DFT results

| Formula | Space group | Case | Method | Remark | Ballistic conductance per unit area across the (111) plane [×10¹⁵ S/m²] |
|---|---|---|---|---|---|
| SrIn | Fdd2 | r2SCAN structure, axes c < a < b | r2SCAN + SOC | its Fermi surface is small, so slight doping could change this greatly | 0.0500 |